Within HSE06-D3(BJ) on r2SCAN+rVV10 geometries, the PtSe₂ monolayer supported on a polar α-In₂Se₃-like Ga₂S₃ monolayer (1×1 top layer, 1×1 polar bottom layer strained to fit, its intrinsic dipole pointing to PtSe₂ above its fourfold side) (remark: not checked against measurements) is found to have an electrostatic potential difference (top vacuum minus bottom vacuum) of 1.437 V.

Within HSE06-D3(BJ) on r2SCAN+rVV10 geometries, monolayer HfS2 on a polar monolayer of α-In2Se3-type Ga2S3 (1×1 on 1×1 cells, the polar layer strained to fit, the polar layer's dipole towards HfS2, which lies on its fourfold side) (remark: not checked against measurements) is found to have an electrostatic potential difference (top vacuum minus bottom vacuum) of 1.630 V.

Within HSE06-D3(BJ) on r2SCAN+rVV10 geometries, monolayer SnS2 on a polar monolayer of α-In2Se3-type Ga2S3 (1×1 on 1×1 cells, the polar layer strained to fit, the polar layer's dipole towards SnS2, which lies on its fourfold side) (remark: not checked against measurements) is found to have an electrostatic potential difference (top vacuum minus bottom vacuum) of 1.578 V.

the BN monolayer supported on a polar α-In₂Se₃-like Ga₂Se₃ monolayer (√7×√7 on √3×√3 cells, rotated by 11°, the polar layer strained to fit, the polar layer's dipole towards BN, which lies on its fourfold side) was studied in HSE06-D3(BJ) on r2SCAN+rVV10 geometries (remark: not checked against measurements), where its electrostatic potential difference (top vacuum minus bottom vacuum) equals 1.429 V.